DFT results

Crystal & Symmetry & System & Functional & Remark & Result \\
\hline
gallium mononitride & - & F substitutional on N adjacent to a S substitutional on N (F$_{N}$–S$_{N}$), net charge +1 e & r²SCAN & such values missed their lab check, which had only other elements & initial-state chemical shift of the gallium 2p binding energy for one atom 4.4 Å from the centre of the defect, referenced to the perfect lattice 0.34 eV \\
gallium monoarsenide & - & Te substitutional on As adjacent to an interstitial H atom (Te$_{As}$–H$_{i}$), net charge 0 e & r²SCAN & such values missed their lab check, which had only other elements; one k-point can split like atoms by about 0.3 eV & initial-state chemical shift of the gallium 2p binding energy for one atom 0.8 Å from the centre of the defect, referenced to the perfect lattice -0.77 eV; ΔE$_B$(Ga 2p) relative to the perfect crystal (initial state, mean of 3 atoms 3.9 Å from the defect centre) -0.13 eV; ΔE$_B$(Ga 2p) relative to the perfect crystal (initial state, mean of 3 atoms 4.2 Å from the defect centre) 0.17 eV \\
CuAu-I ordered In$_{0.5}$Ga$_{0.5}$As & - & Be substitutional on Ga (Be$_{Ga}$), (001) layers occupied alternately by In and Ga (in practice a mostly random solid solution), charge q = -1 & r²SCAN & such values missed their lab check, which had only other elements; one k-point can split like atoms by about 0.3 eV & ΔE$_B$(Ga 2p) relative to the perfect crystal (initial state, mean of 4 atoms 4.1 Å from the defect centre) -0.23 eV; ΔE$_B$(In 3d) relative to the perfect crystal (initial state, mean of 8 atoms 4.1 Å from the defect centre) -0.24 eV \\
β-gallia & C2/m, #12 & Li substitutional on Ga adjacent to a S substitutional on O (Li$_{Ga}$–S$_{O}$), q = 0, sites: Ga (4 O at 1.84–1.87 Å) and O (3 Ga at 1.84–1.94 Å) & r²SCAN & such values missed their lab check, which had only other elements & initial-state chemical shift of the gallium 2p binding energy for one atom 3.8 Å from the centre of the defect, referenced to the perfect lattice 0.20 eV \\